Calculations on the point defect N_i in cubic GaSb with DD-RSH-CAM yield a distance from the N atom to its nearest neighbour, Ga (charge 0) of 1.87 Å and a distance from the N atom to its nearest neighbour, Ga (charge -1) of 1.85 Å.

Calculations on the point defect N_P in cubic GaP with DD-RSH-CAM yield a distance from the N atom to its nearest neighbour, Ga (charge 0) of 2.07 Å, a displacement of the N atom from the lattice site (charge 0) of 0.00 Å, a distance from the N atom to its nearest neighbour, Ga (charge -1) of 2.03 Å and a displacement of the N atom from the lattice site (charge -1) of 0.02 Å.